Simulation summary

| formula | space group | system | functional | H − H(Cmmm) [meV per atom] |
|---|---|---|---|---|
| V2S5 | Pmmn | under an applied pressure of 1.5 GPa | PBE | -82.27 |
| Ta2S5 | I4/mmm | at 3 GPa | MACE-MPA-0 (machine-learned potential) | 297.9 |
| InNbO4 | I-4m2 | under an applied pressure of 15 GPa | PET-OMAD-S (machine-learned potential) | 167.6 |